First-principles data

Q: What does PBE give for ZrMoN2 in R-3m (-1.5% biaxial strain in the (10-10) plane)?
A: The density of states within about 0.2 eV of the Fermi level is 0.567 states/eV per atom, the mean Fermi velocity is 4.327 10⁵ m/s and the mean in-plane stress, positive in tension is -5.167 GPa.